the aqueous cleavage of the Si-N bond of SiF3-NHSiH3 (a cluster model of silicon nitride) by OH⁻ with N(CH3)4⁺, 3 further explicit waters, etchant at 1 mol/L, its parts already together, associative path by ωB97M-V/C-PCM//B3LYP-D4 (remark: this method missed its lab check; in ωB97M-V/SMD it lies below a neighboring minimum, so is no barrier from that side) → ΔG(TS3, H transfer) vs. separated reactants at 25 °C -35.9 kJ mol⁻¹, free energy of the Si–N bond-breaking transition state TS4 relative to the isolated reactants at 25 °C -48.6 kJ mol⁻¹